r²SCAN+rVV10 predicts that the (100) surface plane of C7H6AgF3N4O3S [P2_1, monoclinic] (CO termination above F, from the bulk band edges) has a valence band maximum below the vacuum level of 5.4 eV.
HSE predicts that the (011) surface plane of Ba3Sb4O [P2_1/c, monoclinic] (Sb termination above Sb, from the bulk band edges) has a valence band maximum below the vacuum level of 4.5 eV.
r²SCAN predicts that the (101) surface plane of thallium tantalum sulfide (TlTaS3) [Pnma, orthorhombic] (S termination above Tl, from the bulk band edges) has a valence band maximum below the vacuum level of 5.8 eV.
r²SCAN+rVV10 predicts that the (001) surface plane of rubidium praseodymium telluride (RbPrTe4) [P4/nbm, tetragonal] (a half-occupied layer of Rb termination above 2 Te, from the bulk band edges) (remark: The ionisation energy lies outside the usual range, so it may be wrong; 4f levels left out) has a valence band maximum below the vacuum level of 1.6 eV.
HSE gives the (01-11) surface plane of barium strontium tantalum oxide (Ba3SrTa2O9) [P-3m1, trigonal] (a half-occupied layer of BaO termination above Ba, from the bulk band edges) a valence band maximum below the vacuum level of 4.6 eV.
r²SCAN predicts that the (111) surface plane of lutetium bismuth oxide (LuBiO3) [C2/c, monoclinic] (a half-occupied layer of O termination above Bi, from the bulk band edges) has a valence band maximum below the vacuum level of 5.6 eV.
HSE predicts that the (100) surface plane of Ag3N5O6 [Cmc2_1, orthorhombic] (AgN3 termination above O, from the bulk band edges) has a valence band maximum below the vacuum level of 6.4 eV.
r²SCAN predicts that the (001) surface plane of strontium copper oxide (Sr2Cu3O5) [Immm, orthorhombic] (Cu termination above O, from the bulk band edges) has a valence band maximum below the vacuum level of 4.9 eV.
HSE gives the (101) surface plane of potassium zinc fluoride (K3Zn2F7) [I4/mmm, tetragonal] (a half-occupied layer of F termination above ZnF, F and K, from the bulk band edges) a valence band maximum below the vacuum level of 7.9 eV.
r²SCAN gives the (107) surface plane of Ti2Pr2O5S2 [I4/mmm, tetragonal] (S termination above PrO, Ti, S, O, O, O, PrO and Ti, from the bulk band edges) (remark: 4f levels left out) a valence band maximum below the vacuum level of 6.6 eV.
HSE predicts that the (100) surface plane of cubic hafnium(IV) nitride [I-43d, cubic] (a half-occupied layer of Hf termination above 2 N, from the bulk band edges) has a valence band maximum below the vacuum level of 4.0 eV.
HSE gives the (001) surface plane of KH3S2O8 [P2_1/c, monoclinic] (H termination above O (out of KO2), a half-occupied layer of S2O2, 2 O, H, O, H, O, O, S, KO (out of KO2) and H, from the bulk band edges) a valence band maximum below the vacuum level of 8.2 eV.